Simulation summary

Calculations on interstitial Y in YPS4 [I41/acd] (in the growth that favours it most) with r2SCAN with HSE06 band edges (remark: further charges may be stable) yield a formation energy with Fermi level at valence band top (charge +3) of -1.91 eV, a formation energy with Fermi level at valence band top (charge +2) of 0.09 eV and a formation energy with Fermi level at valence band top (charge +1) of 1.76 eV.
With r2SCAN+rVV10 with HSE06 band edges, we obtain for substitutional Br in t-Te (in the growth environment that most promotes this defect) a formation energy with Fermi level at valence band top (charge +1) of 0.84 eV, a formation energy with Fermi level at valence band top (charge 0) of 1.29 eV and a formation energy with Fermi level at valence band top (charge -1) of 1.79 eV.
Calculations on interstitial B in SrB2S4 [P21/c] (in the growth that favours it most) with r2SCAN with HSE06 band edges yield a formation energy with Fermi level at valence band top (charge +3) of -0.66 eV and a formation energy with Fermi level at valence band top (charge +2) of 0.63 eV.
With r2SCAN with HSE06 band edges, we obtain for Al substituting for Zn in ordered Ba0.5Sr0.5ZnOSe [P3m1] (Wyckoff position 1c at (2/3, 1/3, 0.77), chemical potential limit giving the lowest defect formation energy) a formation energy with Fermi level at valence band top (charge +1) of 0.45 eV, a formation energy with Fermi level at valence band top (charge 0) of 3.56 eV and a formation energy with Fermi level at valence band top (charge -1) of 7.26 eV.